Task: estimate the LAK ΔSCF on r2SCAN geometries result for an O atom (neighbours Zn at 1.86 Å (which has 4 O), Zn at 1.88 Å (4 O), In at 2.05 Å (5 O); 2.45 Å from the defect) at interstitial H (charge -1; as H on metal; nearest metals In at 1.9 Å, In at 2.1 Å, In at 3.0 Å, Zn at 3.3 Å and Ga at 3.6 Å) in amorphous In-Ga-Zn oxide (In:Ga:Zn = 4:2:3) (remark: not checked against measurements; a learned potential made the glass; usually not the lowest form at this charge; without the cell's charged background, about 0.2 eV higher per unit of positive charge).
Answer: core-level O 1s binding-energy shift (relative to its element's mean in the defect-free film) -0.67 eV

Q: What does r2SCAN-D4//ωB97X-D3(BJ) give for the gas-phase oxidative-addition reaction [Ir(acac)(CO)2] + CH4 → [IrH(acac)(CH3)(CO)2] (acac: acetylacetonate) (remark: the same calculation in ωB97M-V missed its lab check on transition metals' reaction enthalpies; a species has a lower, rearranged form)?
A: The reaction enthalpy at 298 K is 54.1 kJ/mol.

Q: What does r2SCAN give for a Ga atom (neighbours O at 1.87, 1.89, 1.92, 2.05 and 2.18 Å; nearest metal Zn at 3.08 Å; 2.62 Å from the defect) at interstitial H (charge +1; as a hydroxyl; nearest metals Ga at 2.4 Å, Zn at 2.4 Å, Ga at 2.6 Å, Ga at 3.1 Å and Ga at 3.2 Å) in amorphous Ga-Zn oxide (Ga:Zn = 5:1) (remark: not checked against measurements; a learned potential made the glass; without the cell's charged background, about 0.2 eV higher per unit of positive charge; with the core hole its sign may differ)?
A: The initial-state Ga 1s binding-energy shift (relative to its element's mean in the defect-free film) is 0.50 eV and the initial-state Ga 1s binding-energy shift (relative to the same atom without the defect) is 0.79 eV.

Q: What does r2SCAN+rVV10 give for monoclinic (P21/c) Hf0.5Zr0.5O2 with Ca on 3.12% of the cation sites and compensating vacancies on 1.56% of the O sites (clamped to the polar phase's (111) plane at -1% biaxial strain, in its own lowest orientation, one quasi-random Zr16Hf15CaO63 cell) (remark: the monoclinic phase is strongly distorted)?
A: The volume per cation site is 34.89 Å³ and the mean in-plane stress (positive if tensile) is 0.2 GPa.

Task: estimate the optB88-vdW//r2SCAN+rVV10 result for the reaction [C4H10O3P]H* + Hf(NMe2)4 → [C4H10O3P]Hf(NMe2)3* + HNMe2 (Hf(NMe2)4 = tetrakis(dimethylamido)hafnium) at a full inhibitor layer of butylphosphonic acid (bound by BuPO3H2 + OH* → PC4H10O3* + H2O; 3.4 per nm²) on amorphous TiO2 with 4.1 OH per nm² (1.46 nm² cell) (remark: not checked against measurements; one patch of a glass that a learned potential made).
Answer: reaction energy (from the separated reactants to the adsorbed products) -2.27 eV

Task: estimate the harmonic transition-state theory on RPBE//rev-vdW-DF2 result for NH2CH2CH2N* dissociation to NHCH2CH2N* + H* on the NiAl(110) surface exposing both Al and Ni.
Answer: log10 of the forward rate constant in s⁻¹ (200 °C) 2.7, log10 of the forward rate constant in s⁻¹ (300 °C) 4.6, log10 of the forward rate constant in s⁻¹ (400 °C) 5.9 and log10 of the backward rate constant in s⁻¹ (300 °C, per site at unit coverages) 5.5

Q: What does transition-state theory on ωB97M-V//r2SCAN+rVV10 give for butanethiol adsorbed on Cl/NH-terminated β-Si3N4(0001) (6.0 Cl nm⁻², 6.0 NH nm⁻²) (A = 1.50 nm² per cell) (remark: not checked against measurements)?
A: The log10 of the rate constant of molecular desorption in s⁻¹ (150 °C) is 12.7.

Task: estimate the RPBE//rev-vdW-DF2 result for the reaction AlH2(acac)* → AlH(acac)* + H* on Al/Sc-terminated Al3Sc(111) (acac: acetylacetonate).
Answer: energy of the transition state relative to the gas-phase reactant 0.16 eV